| compound | symmetry | system | theory | remark | result |
|---|---|---|---|---|---|
| Ba atom inserted into amorphous Si$_2$N$_2$O | - | charge state 0, averaged over the lowest-energy site in each cell | HSE06 on r2SCAN geometries | not checked against measurements; a learned potential made the glass; the guest binds to a flaw of the glass in some cells | solution energy (atomic Ba reference) -3.41 eV |
| single Pt atom inserted into an amorphous SiCN:H network with 39 at.% H | - | charge q = +2, E$_F$ − E$_{VBM}$ = E$_g$/2, mean of the per-cell minimum-energy sites | r2SCAN | not checked against measurements; the glass is a bond-switching model; the glass settled further in some cells | incorporation energy with respect to bulk Pt 3.81 eV; solution energy (atomic Pt reference) -1.86 eV |
| Au atom inserted into amorphous HfO$_2$ | - | charge q = +3, E$_F$ − E$_{VBM}$ = E$_g$/2, mean of the per-cell minimum-energy sites | r2SCAN | not checked against measurements; a learned potential made the glass; the glass settled further in some cells | incorporation energy with respect to bulk Au 5.31 eV; solution energy (atomic Au reference) 1.89 eV |
| Ti5Si3 | P63/mcm | Be on Si's site, rich limits set by the pure elements or spontaneous vacancies, ignoring other compounds | optB86b-vdW on r2SCAN geometries | not checked against measurements | solution energy of Be under Ti-rich conditions, relative to bulk Be -0.10 eV; solution energy of Be under Si-rich conditions, relative to bulk Be 1.97 eV |
| an extra Rh atom in amorphous SiOₓ with x = 1.75 | - | charge +1, Fermi level at mid-gap, mean over cells' lowest sites | r2SCAN+rVV10 on r2SCAN geometries | not checked against measurements; the glass is a bond-switching model | incorporation energy with respect to bulk Rh 2.64 eV; solution energy (atomic Rh reference) -3.15 eV |
| vanadium(III) nitride | P-6m2, hexagonal | substitutional Ta impurity at the vanadium site (Ta$_\text{V}$), chemical potentials bounded by the elemental phases or spontaneous vacancy formation, competing compounds not considered | RPBE on r2SCAN geometries | not checked against measurements | solution energy of Ta under V-rich conditions, relative to bulk Ta 0.44 eV; solution energy of Ta under N-rich conditions, relative to bulk Ta -1.50 eV |
| Rh atom inserted into amorphous MgSiO$_3$ | - | charge q = +2, E$_F$ − E$_{VBM}$ = E$_g$/2, mean of the per-cell minimum-energy sites | PBEsol on r2SCAN geometries | not checked against measurements; a learned potential made the glass; the glass settled further in some cells | incorporation energy with respect to bulk Rh 4.33 eV; solution energy (atomic Rh reference) -2.34 eV |
| Ga atom inserted into amorphous Al$_3$O$_3$N | - | charge q = +3, E$_F$ − E$_{VBM}$ = E$_g$/2, mean of the per-cell minimum-energy sites | r2SCAN | not checked against measurements; a learned potential made the glass | incorporation energy with respect to bulk Ga 2.27 eV; solution energy (atomic Ga reference) -0.57 eV |
| Y$_2$O$_3$ with an amorphous structure | - | one H2 molecule, lowest-energy site in one cell, centered 1.55 Å from the nearest atom of the pristine glass, shortest contact H–O 2.40 Å | rev-vdW-DF2 on r2SCAN+rVV10 geometries | not checked against measurements; a learned potential made the glass; bonds of the glass change; for the intact gas, which may also react with the glass | ΔE$_{sol}$ (free gas → dissolved state, negative if exothermic) 0.29 eV |
| Fe | Im-3m | interstitial B, ferromagnetic, most stable site, B next to 6 Fe, B taken from B2H6 with release of H2 | PBEsol on rescaled RPBE geometries | the same calculation in RPBE missed its lab check on heats of solution | solution energy E$_{sol}$ excluding zero-point energy 1.10 eV; solution energy including RPBE zero-point energy 0.79 eV |
| niobium subnitride | P-31m, trigonal | substitutional Mg impurity at the Nb site (Mg$_\text{Nb}$) | RPBE on r2SCAN geometries | not checked against measurements | Mg impurity formation energy, referenced to bulk Mg and bulk Nb 1.14 eV |
| titanium carbosilicide | P6$_3$/mmc, hexagonal | interstitial O (O$_\text{i}$), minimum-energy configuration, O uptake from O$_2$ gas | RPBE on rescaled r2SCAN geometries | not checked against measurements; the lowest interstitial has a host atom off its site, which may take a high barrier to reach | solution energy E$_{sol}$ excluding zero-point energy -2.11 eV; heat of solution with the ZPE correction calculated in r2SCAN -2.07 eV |
| Zn atom inserted into amorphous W$_{64}$B$_{20}$N$_{16}$ | - | relaxed from the largest voids, site-averaged | r2SCAN | not checked against measurements; a learned potential made the glass | incorporation energy with respect to bulk Zn 1.04 eV |
| Y$_2$Si$_2$O$_7$ with an amorphous structure | - | one N2 molecule, lowest-energy site in one cell, centered 2.6 Å from the nearest atom of the pristine glass, shortest contact N–O 2.52 Å | r2SCAN+rVV10 | not checked against measurements; a learned potential made the glass | ΔE$_{sol}$ (free gas → dissolved state, negative if exothermic) 0.21 eV; ΔZPE of dissolution 0.05 eV |
| an extra Rh atom in borosilicate glass with four B to 15 Si | - | charge 0, mean over cells' lowest sites | r2SCAN | not checked against measurements; the glass is a bond-switching model | incorporation energy with respect to bulk Rh 3.90 eV; solution energy (atomic Rh reference) -1.51 eV |
| GeSe with an amorphous structure | - | one H2 molecule, lowest-energy site in one cell, centered 2.36 Å from the nearest atom of the pristine glass, shortest contact H–Se 2.84 Å | PBE0-D3(BJ) on r2SCAN+rVV10 geometries | not checked against measurements; a learned potential made the glass; bonds of the glass change | ΔE$_{sol}$ (free gas → dissolved state, negative if exothermic) -0.03 eV |
| RuTi | Pm-3m, cubic | interstitial N (N$_\text{i}$), energetically preferred site, N with 2 Ru and 4 Ti neighbors, referenced to N$_2$ gas | r2SCAN | not checked against measurements | solution energy E$_{sol}$ excluding zero-point energy -0.21 eV; solution energy E$_{sol}$ including zero-point energy -0.19 eV |
| zirconium(IV) carbide | Fm-3m, cubic | interstitial O (O$_\text{i}$), most stable configuration, O on the site of a displaced C atom, 6 Zr and 1 C neighboring O, host C left off lattice positions, relative to O$_2$ gas | r2SCAN | not checked against measurements | solution energy E$_{sol}$ excluding zero-point energy -1.34 eV; solution energy E$_{sol}$ including zero-point energy -1.33 eV |
| vanadium aluminium carbide | P6$_3$/mmc, hexagonal | one B atom captured by the V monovacancy, 3 C around B, vacancy creation plus B insertion, α-boron and elemental V reservoirs | r2SCAN | not checked against measurements | solution energy E$_{sol}$ excluding zero-point energy 3.75 eV |
| tantalum(III) nitride | P-6m2, hexagonal | substitutional La impurity at the Ta site (La$_\text{Ta}$) | PBEsol on r2SCAN geometries | not checked against measurements; a structure wasn't relaxed in its final electronic state; may not be converged with the cell's size | La impurity formation energy, referenced to bulk La and bulk Ta 4.67 eV |
| hafnium metal | P6$_3$/mmc, hexagonal | interstitial Ir (Ir$_\text{i}$) | r2SCAN | not checked against measurements | E$_{sol}$(Ir) vs. bulk Ir 0.96 eV |
| TaSi2 | P6222 | In on Si's site, rich limits set by the pure elements or spontaneous vacancies, ignoring other compounds | optB86b-vdW on r2SCAN geometries | not checked against measurements | solution energy of In under Ta-rich conditions, relative to bulk In 1.18 eV; solution energy of In under Si-rich conditions, relative to bulk In 1.86 eV |
| dipalladium silicide | P-62m, hexagonal | substitutional Sb impurity at the Pd site (Sb$_\text{Pd}$), most stable of the symmetry-inequivalent sites | PBEsol on r2SCAN geometries | not checked against measurements | Sb impurity formation energy, referenced to bulk Sb and bulk Pd 2.02 eV |
| platinum dialuminide | Fm-3m, cubic | substitutional Re impurity at the Al site (Re$_\text{Al}$), chemical potentials bounded by the elemental phases or spontaneous vacancy formation, competing compounds not considered | PBEsol on r2SCAN geometries | not checked against measurements | solution energy of Re under Pt-rich conditions, relative to bulk Re 1.55 eV; solution energy of Re under Al-rich conditions, relative to bulk Re 2.85 eV |
| Ge atom inserted into amorphous Ta$_{75}$Si$_{25}$ | - | relaxed from the largest voids, site-averaged | r2SCAN | not checked against measurements; a learned potential made the glass | incorporation energy with respect to bulk Ge 0.77 eV |
| titanium monosilicide | Pnma, orthorhombic | substitutional Zn impurity at the Ti site (Zn$_\text{Ti}$), chemical potentials bounded by the elemental phases or spontaneous vacancy formation, competing compounds not considered | optB86b-vdW on r2SCAN geometries | not checked against measurements | solution energy of Zn under Ti-rich conditions, relative to bulk Zn 3.17 eV; solution energy of Zn under Si-rich conditions, relative to bulk Zn 1.63 eV |
| trinickel aluminide | Pm-3m, cubic | interstitial S (S$_\text{i}$), most favorable position, S 6-fold coordinated by Ni, with respect to S in gaseous S$_2$ | RPBE on rescaled r2SCAN geometries | not checked against measurements; run without spin, though r2SCAN would give the crystal moments | solution energy E$_{sol}$ excluding zero-point energy 0.69 eV; heat of solution with the ZPE correction calculated in r2SCAN 0.76 eV |
| titanium(III) nitride | Fm-3m, cubic | substitutional Bi impurity at the N site (Bi$_\text{N}$), chemical potentials bounded by the elemental phases or spontaneous vacancy formation, competing compounds not considered | optB86b-vdW on r2SCAN geometries | not checked against measurements | solution energy of Bi under Ti-rich conditions, relative to bulk Bi 9.81 eV; solution energy of Bi under N-rich conditions, relative to bulk Bi 12.33 eV |
| nickel disilicide | Fm-3m, cubic | substitutional In impurity at the Si site (In$_\text{Si}$) | optB86b-vdW on r2SCAN geometries | not checked against measurements | In impurity formation energy, referenced to bulk In and bulk Si 0.85 eV |
| niobium(III) nitride | P-6m2, hexagonal | substitutional Ti impurity at the Nb site (Ti$_\text{Nb}$), chemical potentials bounded by the elemental phases or spontaneous vacancy formation, competing compounds not considered | RPBE on r2SCAN geometries | not checked against measurements | solution energy of Ti under Nb-rich conditions, relative to bulk Ti -0.56 eV; solution energy of Ti under N-rich conditions, relative to bulk Ti -2.47 eV |
| ruthenium monosilicide | Pm-3m, cubic | substitutional Al impurity at the Si site (Al$_\text{Si}$) | RPBE on r2SCAN geometries | not checked against measurements | Al impurity formation energy, referenced to bulk Al and bulk Si -0.63 eV |
| wolfram | Pm-3n, cubic | substitutional Mo impurity (Mo$_\text{W}$), most stable of the symmetry-inequivalent sites | r2SCAN | not checked against measurements | E$_{sol}$(Mo) vs. bulk Mo 0.08 eV |